Calculated properties

aqueous [Ce(CHO₂)(H₂O)₇]²⁺ ion, dodecahedral, doublet, ligand bound by 1 carboxyl O; ligand, in any protonation state: formate
functional: ωB97M-V/SMD//B3LYP-D4 with no outer waters
intrinsic atomic orbital (IAO) charge of the Ce atom: 1.53 e
CHO₂ ligand group charge from intrinsic atomic orbital analysis: -0.62 e
average intrinsic atomic orbital (IAO) charge per coordinated water molecule: 0.15 e
IAO partial charge of the most positively charged hydrogen atom: 0.431 e
unpaired spin population on the Ce atom: 1.01